compound  symmetry  case  functional  energy of formation [eV]
triclinic Bi2Sb4Te9  P1  neutral vacancy on the Te sublattice (V_Te) (site 1 of 9), 30-site supercell, all Δμ = 0 relative to the elemental phases  PBE+D3(BJ)  1.51
Ti2HfCN2  P-3m1  neutral C vacancy, 24-atom cell, from the pure elements  PET-MAD-S 1.6 (machine-learned potential)  1.82